Computed values

[r²SCAN+rVV10 on rev-vdW-DF2 geometries] unmodified tantalum (110), ordered monolayer of the phosphonic acid C7H9O3P (R-PO(OH)2 → RPO3H* + ½ H2, R = benzyl), packing density 5.21 molecules/nm², 2 per supercell (remark: not checked against measurements): average reaction energy per adsorbate (uncoated surface and gas as reference, negative = favourable) = -3.17 eV, work function of the unfunctionalized surface = 5.00 eV
[BEEF-vdW on rev-vdW-DF2 geometries] bare Ir(111), ordered monolayer of the alkyne C10H18 (R-C≡CH → RCC* + ½ H2, R = octyl), 3.93 molecules per nm², 1 per cell (remark: not checked against measurements; a thicker slab probably binds a little more strongly): average reaction energy per adsorbate (uncoated surface and gas as reference, negative = favourable) = -1.72 eV
[rev-vdW-DF2] clean wz-ZnO(10-10) surface, ordered monolayer of the thiol C12H23F3S (R-SH → RS* + H*, R = 12,12,12-trifluorododecyl, H* on a surface anion), packing density 2.39 molecules/nm², 2 per supercell (remark: not checked against measurements): average reaction energy per adsorbate (uncoated surface and gas as reference, negative = favourable) = -2.78 eV, grafting energy per unit area from the vapour onto the ungrafted surface (negative = favourable) = -6.6 eV/nm²